Computed values

formula  symmetry  method  depth of the other spin channel's band edge below the valence band maximum [eV]  opposite-spin conduction band edge above the CBM [eV]
C5H6N2NiO6  P-1  r²SCAN+U+rVV10  0.38  0.03
vanadium dioxide  Pbca  r²SCAN+U  1.74  0.96
NpPuO5  C2/c  r²SCAN+U  1.13  1.16
Ca2PbCuF8  P-1  r²SCAN+U  0.00  2.66
Ca2BiMnO6  Cmc21  r²SCAN+U  0.34  0.90
ZnInTiF6  C2/c  r²SCAN+U  1.45  0.60
NaTlNiF6  P-31c  r²SCAN+U  0.15  0.05
Rb3UF7  Cm  r²SCAN+U  3.46  0.86
EuGa2As2O7  R32  r²SCAN  3.79  0.05
Rb4Ce3ScSe8  R-3m  r²SCAN+rVV10  1.50  0.09
Ba8V7O22  C2/m  r²SCAN+U  2.21  0.42
Cs2NaPuBr5  Cmc21  r²SCAN+U  3.88  0.40
Na2LiPuBr6  R3  r²SCAN+U  1.05  1.71
Li4Fe2Cr3Ti3O16  P1  r²SCAN+U  0.75  1.73
C10H16Cl4CoN6O2  C2/c  r²SCAN+rVV10  0.84  0.18
Li2Ni3GaO8  C2/m  r²SCAN+U  0.95  0.02
MnFe(BO3)2  P-1  r²SCAN+U  0.56  2.63
Li2Tl2PuS4  C2/m  r²SCAN  0.29  1.18
Eu2TeF2  I4/mmm  r²SCAN  1.79  0.72
Fr2CoF6  Fm-3m  r²SCAN+U  0.35  0.47
KLi2PbF8  P-1  r²SCAN  0.40  1.25
LaY3Mo4O14  P-1  r²SCAN+U  2.04  1.26
CsIn2NpI6  R3  r²SCAN+U  0.07  0.70
EuHI  P4/nmm  r²SCAN+rVV10  2.30  0.44